Simulation summary

[DFT-LDA] trigonal Mo2CrS2Se4 [P3m1], biaxial ε∥ = -3%, (0001) plane (remark: not the ground state; doubtful): energy difference ΔE with respect to the unstrained lattice = 26.93 meV per atom, half-trace of the in-plane stress tensor (compression negative) = -8.172 GPa
[DFT (r2SCAN)] tetragonal InPS4 [I-4], +1.5% axial strain along [001] at fixed cross-section: energy difference ΔE with respect to the unstrained lattice = 0.499 meV per atom, uniaxial tensile stress (negative in compression) = 0.523 GPa
[MACE-MPA-0 (machine-learned potential)] orthorhombic Ga5AlP4Sb2 [Pmm2], +1.5% biaxial strain in (001), no Poisson relaxation: energy difference ΔE with respect to the unstrained lattice = 4.833 meV per atom, half-trace of the in-plane stress tensor (compression negative) = 2.130 GPa
[PET-OMAD-S (machine-learned potential)] rock-salt columbium carbide, biaxial ε∥ = -1%, (110) plane: energy difference ΔE with respect to the unstrained lattice = 3.256 meV per atom, half-trace of the in-plane stress tensor (compression negative) = -4.828 GPa
[Stillinger-Weber (force field)] 2H-zinc monosulfide, shear strain of +4.5% between the [0001] and [11-20] directions: energy difference ΔE with respect to the unstrained lattice = 2.751 meV per atom, shear stress = 1.000 GPa
[DFT (PBEsol)] monoclinic Na2Ga2O2SSe [Pm], biaxial ε∥ = +2%, (001) plane: energy difference ΔE with respect to the unstrained lattice = 4.178 meV per atom, half-trace of the in-plane stress tensor (compression negative) = 1.726 GPa
[HSE12s] beta-elemental tin [I4_1/amd], uniaxial strain ∥ [100]: -3.6% (remark: doubtful): energy difference ΔE with respect to the unstrained lattice = 6.701 meV per atom
[MEAM (force field)] tetragonal Si7C [P-4m2], biaxial ε∥ = +1%, (001) plane: energy difference ΔE with respect to the unstrained lattice = 1.932 meV per atom, half-trace of the in-plane stress tensor (compression negative) = 1.757 GPa
[DFT-LDA] tetragonal Mg5S2Te3 [I-4m2], shear strain of +5.4% between the [110] and [001] directions: energy difference ΔE with respect to the unstrained lattice = 4.657 meV per atom, shear stress = 0.987 GPa
[rigid-ion Morse (force field)] orthorhombic TiGeSi2O8 [Immm], biaxial ε∥ = -1.6%, (001) plane: energy difference ΔE with respect to the unstrained lattice = 10.32 meV per atom, half-trace of the in-plane stress tensor (compression negative) = -11.67 GPa
[PET-OMAD-S (machine-learned potential)] rhombohedral Mg2Cd3Se5 [R-3m], shear strain of +1.8% between the [1-100] and [11-20] directions: energy difference ΔE with respect to the unstrained lattice = 0.740 meV per atom, shear stress = 0.611 GPa
[rigid-ion Morse (force field)] orthorhombic Ca2SnO4 (dicalcium stannate) [Pbam], +3% biaxial strain in (001), no Poisson relaxation: energy difference ΔE with respect to the unstrained lattice = 20.33 meV per atom, half-trace of the in-plane stress tensor (compression negative) = 7.502 GPa
[DFT (PBEsol)] hexagonal yttrium sesquioxide [P-3m1], shear strain of +3.6% between the [0001] and [11-20] directions: energy difference ΔE with respect to the unstrained lattice = 4.674 meV per atom, shear stress = 3.135 GPa
[DFT (PBEsol)] cubic AlN (aluminium nitride) [Fm-3m], uniaxial strain ∥ [111]: +0.8%: energy difference ΔE with respect to the unstrained lattice = 1.074 meV per atom, uniaxial tensile stress (negative in compression) = 5.287 GPa
[DFT (PBEsol)] orthorhombic SrO2 (strontium dioxide) [Cmcm], biaxial ε∥ = +1%, (001) plane: energy difference ΔE with respect to the unstrained lattice = 1.382 meV per atom, half-trace of the in-plane stress tensor (compression negative) = 1.260 GPa
[r2SCAN+D3(BJ)-ATM] CaS3 [Aea2], -2.25% biaxial strain in the (001) plane: energy difference ΔE with respect to the unstrained lattice = 5.234 meV per atom, half-trace of the in-plane stress tensor (compression negative) = -1.686 GPa